Q: What does HSE06 give for interstitial O near the interface of HfO2 on Ge(001) (1.1 Å into the Ge from interface 1, the upper (001) face of Ge against HfO2, bonded to 2 Ge at charge +2, bonded to 1 Ge + 1 Hf at charge -2) (remark: one site in one model; one charge is only metastable; includes a wider rearrangement of the stack; not converged with the cell's size; this method missed its lab check; includes rebonding)?
A: The charge transition level above the Ge VBM for +1 → +2, at the fixed geometry of the initial charge state is -0.20 eV, the E_rel (q: +1 → +2, after the vertical transition) is 0.97 eV and the ΔQ between the relaxed geometries of charge states +2 and +1 is 19.4 amu^½ Å.